| compound | case | theory | remark | ΔH of reaction at 298 K [kJ mol⁻¹] |
|---|---|---|---|---|
| Co(tmeda)Cl2 + OH → Co(CH3N(CH3)CH2CHN(CH3)CH3)Cl2 + H2O (gas-phase abstraction) | tmeda: tetramethylethylenediamine | PBE0-D3(BJ)//ωB97X-D3(BJ) | the same calculation in ωB97M-V missed its lab check on transition metals' reaction enthalpies; spin-contaminated | -105.6 |